Computed values

We ran r2SCAN meta-GGA on a metal with a share of the trapped electrons at interstitial H (charge -1; with two electrons trapped on metals) in amorphous In-Ga-Zn oxide (In:Ga:Zn = 1:1:2) (remark: such values missed their lab check, which had only other elements; a learned potential made the glass; most sites may ionize in a larger cell; some sites aren't minima in HSE06; most sites include a lasting rearrangement of the glass; most sites are probably less stable than at charge +1) and found that its size of the quadrupole coupling C_Q of ¹¹⁵In (mean over 29 sites where that is In) is 279 MHz, its size of the quadrupole coupling C_Q of ¹¹⁵In (lowest of 29 sites where that is In) is 78 MHz, its size of the quadrupole coupling C_Q of ¹¹⁵In (highest of 29 sites where that is In) is 424 MHz, its scatter (1σ) of the size of the quadrupole coupling C_Q of ¹¹⁵In (over 29 sites where that is In) is 99 MHz, its size of the quadrupole coupling C_Q of ¹¹⁵In (mean over the 9 sites where it's bonded to 3 O) is 311 MHz and its size of the quadrupole coupling C_Q of ¹¹⁵In (mean over the 14 sites where it's bonded to 4 O) is 286 MHz.
We ran LAK on r²SCAN geometries on a metal with a share of the trapped electrons at an O vacancy (charge 0) in amorphous In-Ga oxide (In:Ga = 1:2) (remark: such values missed their lab check, which had only other elements; a learned potential made the glass; some sites may ionize in a larger cell; some sites include a lasting rearrangement of the glass) and found that its size of the quadrupole coupling C_Q of ¹¹⁵In (mean over the 5 sites where it's bonded to 5 O) is 278 MHz.